Computed values

With ωB97M-V/SMD//B3LYP-D4, we obtain for transition state 1 for breaking the Zr–O bond of the ZrO2 model cluster Zr(OH)3–OZr(OH)3 by H2O2 in aqueous solution, with the O–O bond of H2O2 staying intact (3 further explicit waters, etchant at 1 mol/L, a path on which the metal first binds the new group; at this point: Zr-O forms) a Zr-O Wiberg bond order (bond to the leaving group) of 0.45.
Calculations on the aqueous cleavage of the Si-Si bond of SiH(OSiH3)2-SiH3 (a cluster model of silicon's native oxide) by OH⁻ with N(CH3)4⁺ (3 further explicit waters, etchant at 1 mol/L, its parts already together, associative path) with LC-ωPBE-D3(BJ)/SMD//B3LYP-D4 (remark: this method missed its lab check) yield a Gibbs energy of the reactant complex relative to the separated reactants (25 °C) of 26.8 kJ/mol, a Gibbs energy of the first transition state relative to the separated reactants (Si-O forms and H transfer, 25 °C) of 31.4 kJ/mol, a Gibbs energy of the first intermediate relative to the separated reactants (adduct, 25 °C) of -8.3 kJ/mol, a Gibbs energy of the second transition state relative to the separated reactants (Si-Si breaks, 25 °C) of 18.9 kJ/mol, a Gibbs energy of the second intermediate relative to the separated reactants (with the bond broken and a new group on the center, 25 °C) of -7.2 kJ/mol and a Gibbs energy of the third transition state relative to the separated reactants (H transfer, 25 °C) of -9.2 kJ/mol.
Calculations on a Ga atom (bonded to 4 O; 3.57 Å from the defect) at an O vacancy holding two H (charge +2; as one H on metal and a hydroxyl; the missing O was bonded to 1 Ga and 3 Zn; nearest metals Zn at 1.8 Å, Zn at 1.9 Å, Ga at 2.2 Å, Zn at 2.9 Å and Ga at 3.3 Å) in amorphous In-Ga-Zn-O (In:Ga:Zn = 1:3:2) with DFT-r2SCAN (remark: such values missed their lab check; a learned potential made the glass; the sign means little, as η is near 1) yield a quadrupole coupling C_Q of ⁷¹Ga of -19.3 MHz and a field-gradient asymmetry η of 0.98.
Calculations on an O vacancy with 2 N in place of 2 O beside it near the interface of orthorhombic Hf0.5Zr0.5O2(100) on amorphous Al2O3 (0.0 Å into the amorphous Al2O3 from interface 1) with DFT-r2SCAN (remark: one site in one model; the glass itself may hold the carrier; the defect moves or rebonds away from this site; includes a wider rearrangement of the stack; the same calculation in HSE06 missed its lab check) yield a transition level above valence band of orthorhombic Hf0.5Zr0.5O2 (0/-1) of 4.08 eV and a transition level above valence band of orthorhombic Hf0.5Zr0.5O2 (-1/-2) of 4.17 eV.
With DFT-r2SCAN, we obtain for an interstitial H atom paired with P at the Si position in ZrSiO4 (zirconium(IV) silicate) (I41/amd) (charge 0, Cs symmetry, local vibrational mode: the highest of 5, mainly a stretch of P-H) (remark: rough, as the stretch pulls hard on its neighbours) an isotope shift of the harmonic wavenumber (D in place of the defect's H) of -738.0 cm-1 and a harmonic H/D wavenumber ratio (D in place of the defect's H) of 1.397.
With DFT-r2SCAN, we obtain for dissolved Ge in NbC (niobium(IV) carbide) (Fm-3m) (rich limits set by the pure elements or spontaneous vacancies, ignoring other compounds) (remark: this method missed its lab check; this route is in doubt) an equilibrium activation energy of diffusion by Nb vacancies, from its most stable site (Nb-rich) of 7.10 eV, an equilibrium activation energy of diffusion by C vacancies, from its most stable site (Nb-rich) of 3.49 eV, an equilibrium activation energy of diffusion by Nb vacancies, from its most stable site (C-rich) of 7.03 eV and an equilibrium activation energy of diffusion by C vacancies, from its most stable site (C-rich) of 3.67 eV.
Calculations on an interstitial Be atom paired with B at the Ga position in wurtzite gallium mononitride (charge +2, Cs symmetry, local vibrational mode: the 11th highest of 13, in a phonon gap) with DFT-r2SCAN yield a share of the mode's kinetic energy (on the defect's B) of 0.32, a share of the mode's kinetic energy (on an N 1.46 Å from the defect's B) of 0.13, a share of the mode's kinetic energy (on an N 1.56 Å from the defect's B) of 0.13, a share of the mode's kinetic energy (on an N 1.55 Å from the defect's B) of 0.11, a share of the mode's kinetic energy (on the defect's Be) of 0.06 and a share of the mode's kinetic energy (on an N 1.80 Å from the defect's Be) of 0.06.
Calculations on gaseous MoCl3(NH2) (name: amidotrichloromolybdenum) with G0W0@ωB97X-D3(BJ)//ωB97X-D3(BJ) (remark: not checked against measurements) yield a binding energy of occupied level 7 (counted from the highest, with levels of like energy grouped) of 12.3 eV, a binding energy of occupied level 8 (counted from the highest, with levels of like energy grouped) of 12.4 eV, a binding energy of occupied level 9 (counted from the highest, with levels of like energy grouped) of 12.6 eV, a binding energy of occupied level 10 (counted from the highest, with levels of like energy grouped) of 13.0 eV, a binding energy of occupied level 11 (counted from the highest, with levels of like energy grouped) of 13.4 eV and a binding energy of occupied level 12 (counted from the highest, with levels of like energy grouped) of 13.5 eV.
Calculations on RhCp(CO)2 + CH3SH → Rh(CH3S)(CO)2 + CpH (gas phase) with CCSD(T)//ωB97X-D3(BJ) (remark: the same calculation in ωB97M-V missed its lab check on transition metals' reaction enthalpies) yield a reaction enthalpy at 298 K of 108.4 kJ/mol.
With RPBE//rev-vdW-DF2, we obtain for the reaction Ir(CH2CHCHCH2)(Cp)* → Ir(CH2CHCHCH2)* + (Cp)* on Ir(111) precovered with 5.6 CO per nm² (1.61 nm² cell) (remark: the saddle is mainly another motion than the bond's breaking; the clean surface's value is doubtful) an energy of the transition state less that on the clean surface, both relative to the gas of 0.84 eV.
Calculations on the band of the C-H stretch of CH3 bonded to N (the 3rd highest in wavenumber of 3 such; one mode per cell) at the reacting site after the step Hf(NMe2)4 → Hf(NMe2)3* + NMe2* on p(2×2) asymmetric-dimer phase of bare Ge(100) (1.3 nm² cell) with r2SCAN+rVV10 (remark: not checked against measurements; the product may have lower forms) yield an infrared intensity (per cell, field normal to the surface) of 18 km/mol.
With r2SCAN ΔSCF on r2SCAN+rVV10 geometries, we obtain for an F atom (bonded to W; one of 6 alike) of intact adsorbed WF6 on OH-terminated MgO(111) with a bridging OH density of 13.1 nm⁻² (coverage 1.09 per nm²) (remark: not checked against measurements; at best metastable, as a reacted form is lower; a bond of the surface opens) an initial-state part of the F 1s shift (relative to F bonded to W in gaseous WF6) of -4.96 eV.
With r2SCAN with semicore states, we obtain for an O atom (bonded to 2 In, 1 Ga and 1 Zn at 2.02 to 2.37 Å) in amorphous In-Ga-Zn oxide (In:Ga:Zn = 2:3:1) (defect-free, quenched sample 6) (remark: such values missed their lab check; a learned potential made the glass) a quadrupole coupling C_Q of ¹⁷O of -0.50 MHz.
Calculations on Er on B's site in Al7BN8 (Cm) (an ordered alloy) with DFT-r2SCAN (remark: this charge state isn't settled) yield a distance from the Er atom to its nearest neighbour, N (charge -2) of 2.15 Å and a displacement of the Er atom from the lattice site (charge -2) of 0.16 Å.
Calculations on a vacancy of Al next to interstitial H in theta-Al2O3 (C2/m) (charge +1, spin 3/2, on the Al site with 4 O at a mean 1.77 Å, about Cs symmetry, nucleus: Al with 6 O at 1.84 to 1.96 Å, part of the defect, 3.49 Å from the atom with the most spin) with PBEsol on HSE06 geometries (remark: the isotropic part lacks core polarization) yield an isotropic ²⁷Al hyperfine coupling a of -13.6 MHz and an axial ²⁷Al hyperfine coupling b (A∥ = a + 2b) of 0.19 MHz.
Calculations on Si nitride Si-N scission by HF (Si(NH2)3-NH2 cluster, aqueous phase) (1 further explicit water, etchant at 1 mol/L, associative path) with ωB97M-V/SMD//B3LYP-D4 (remark: this method missed its lab check; ωB97M-V's Si-N barriers are far below those from measured etch rates) yield a Gibbs energy barrier at 25 °C (largest rise from the reactants or any minimum reached first) of 15.5 kJ/mol and a log10 of the Eyring rate per bond in s⁻¹ (25 °C, 1 mol/L of etchant) of 10.1.
With HSE06 on r2SCAN geometries, we obtain for Se-doped Si3Ge (P-4m2, 6.25% of Ge sites substituted, 7.5×10²⁰ cm⁻³) (ordered alloy, periodic array of neutral dopants, at the undoped r2SCAN lattice, no spin-orbit coupling) (remark: not checked against measurements; a negative gap means that bands overlap; its carriers are neither clearly free nor bound) a theoretical gap between the doped cell's filled and empty bands (at the sampled k-points) of -0.061 eV.
Calculations on an O atom (neighbours Zn at 1.94 Å (which has 4 O), Zn at 2.04 Å (4 O), In at 2.17 Å (6 O), In at 2.45 Å (4 O); 3.85 Å from the defect) at an O vacancy (charge 0; the missing O was bonded to 1 In and 2 Zn; nearest metals Zn at 1.7 Å, In at 1.8 Å, Zn at 2.3 Å, Zn at 3.4 Å and Zn at 3.5 Å) in a-InZnO (In:Zn = 1:1) (1 eV broadening, energy scale calibrated to ZnO's measured peak) with r2SCAN with a full core hole (remark: not checked against measurements; a learned potential made the glass; the structure isn't a minimum in HSE06) yield a peak cross-section of the O K-edge absorption (the only peak) of 0.92 Mb.
Calculations on the etch step HF(g) → F (on 1 Zr) + H (on 1 O), with the surface's Zr-O formed, and Zr-O parted (HF splitting its H-F bond, starting over Zr and O) on bare monoclinic ZrO2(001) (1.07 nm² cell) with r2SCAN+rVV10 (remark: not checked against measurements; no saddle was found; the surface is metastable, as it has a lower form) yield an activation barrier (from the start of the path) of 0.00 eV.
Calculations on a Cl atom (in Cl3Ge; bonded to Ge) of reacted GeCl4 (split into Cl3Ge (on Hf and O) and Cl (on Hf)) on hydroxyl-covered monoclinic HfO2(-111) with OH densities of 2.3 nm⁻² (terminal) and 2.3 nm⁻² (bridging) (coverage 0.76 per nm²) with HSE06 ΔSCF on r2SCAN+rVV10 geometries (remark: not checked against measurements; other products may be lower) yield a core-level Cl 2p3/2 binding-energy shift (relative to Cl bonded to Ge in gaseous GeCl4) of -2.86 eV.
With harmonic transition-state theory on r2SCAN+rVV10//rev-vdW-DF2, we obtain for oxygen-assisted abstraction Ru(CO)5* + O* → Ru(CO)4* + CO2* on Ru(0001) precovered with 10.1 O per nm² (1.59 nm² cell) (remark: the same calculation in rev-vdW-DF2 missed its lab check on clean surfaces' barriers; an adsorbed state may be short-lived; the path may rise further; only an estimate, as no saddle converged; may be too fast, as any rise to the separated fragments isn't counted) a log10 of the forward rate constant in s⁻¹ (200 °C, per site at unit coverages) of -7.8, a log10 of the forward rate constant in s⁻¹ (300 °C, per site at unit coverages) of -4.1 and a log10 of the forward rate constant in s⁻¹ (400 °C, per site at unit coverages) of -1.5.
Calculations on the reaction hfac* → CHC(CF3)O* + CF3CO* on Rh(100) (hfac: hexafluoroacetylacetonate) with harmonic transition-state theory on rev-vdW-DF2 (remark: this method missed its lab check on barriers) yield a log10 of the forward rate constant in s⁻¹ (200 °C) of 7.1, a log10 of the forward rate constant in s⁻¹ (300 °C) of 8.2, a log10 of the forward rate constant in s⁻¹ (400 °C) of 8.9 and a log10 of the backward rate constant in s⁻¹ (300 °C, per site at unit coverages) of 2.9.
Calculations on the gas-phase dissociative ionization e⁻ + GaH2(NMe2) → GaH2 + NMe2⁺ (rearranged) + 2 e⁻ with ωB97M-V//ωB97X-D3(BJ) (remark: not checked against measurements) yield a thermochemical threshold energy at 0 K of 9.16 eV.
With transition-state theory on r2SCAN+rVV10, we obtain for the reaction Ta-O + CH3OH → Ta-OCH3 + H-O of one molecule with one Ta-O bond in Ta2O5 glass (at one 2.03 Å bond picked as typical, with the attacked Ta bonded to 6 O, and the leaving O to 3 Ta at angles of 130° and 135° to the bond) (remark: not checked against measurements; a learned potential made the glass; other bonds change too; may be several orders of magnitude too high; the search is unsure in glasses with a metal; the attacked bond doesn't fully break; no tunnelling or back reaction) a log10 of the rate per bond in s⁻¹ (in equilibrium with the gas at 1 bar, 25 °C) of -31.5.